Crystal & Symmetry & System & Functional & Remark & Result \\
\hline
monoclinic FePd$_{2}$PtNi$_{4}$ & Pm, No. 6 & - & BEEF-vdW & - & mean density of states in a window of roughly ±0.4 eV centred on E$_{F}$ 1.152 states/eV per atom; spin polarization near E$_{F}$ -55.30 %; largest local magnetic moment (spin contribution) 3.073 μ_B \\
Au2Cu3NiBi2 & Amm2 & - & hybrid DFT (HSE06) & - & E$_{f}$ 0.09 eV/atom \\
rhombohedral LiAuF$_{2}$ & R$\bar{3}$m, No. 166 & - & DFT (PBEsol) & without LO-TO splitting & maximum zone-center phonon frequency (no LO-TO splitting) 491 cm⁻¹ \\
tetragonal Pt$_{6}$SiSb & P4/mmm, No. 123 & - & DFT (PBEsol) & - & atomic volume 15.5 Å3/atom \\
monoclinic CdHgZn$_{2}$Te$_{4}$ & Pm, No. 6 & (001) biaxial strain, ε$_{∥}$ = +2.4%, ε$_{⊥}$ = 0 & r²SCANh & - & theoretical lowest direct band-gap energy E$_{dir}$ 1.073 eV \\
Pb2IrBiO6 & R-3 & - & DFT (r2SCAN) & - & Debye temperature derived from elastic moduli 284.2 K \\
K2AlF6 & P-3m1 & at 15 GPa & OFR2 & - & atomic volume 10.8 Å3/atom \\
C2H3P & Cmc21 & at 3 GPa & vdW-DF3-opt2 & - & theoretical lowest direct band-gap energy E$_{dir}$ 2.518 eV \\